Computed values

When the 96 O atoms in glassy InGaZnO4 (quenched sample no. 5, free of defects) is calculated with DFT (r2SCAN) (remark: not checked against measurements; a learned potential made the glass), the mean initial-state O 1s binding-energy shift (of the 3 bonded to 1 In, 2 Ga and 1 Zn, relative to the mean of all) is 0.24 eV, the mean initial-state O 1s binding-energy shift (of the 14 bonded to 1 In, 1 Ga and 1 Zn, relative to the mean of all) is -0.24 eV, the mean initial-state O 1s binding-energy shift (of the 7 bonded to 1 In, 1 Ga and 2 Zn, relative to the mean of all) is 0.05 eV and the mean initial-state O 1s binding-energy shift (of the 7 bonded to 1 In and 3 Zn, relative to the mean of all) is -0.13 eV.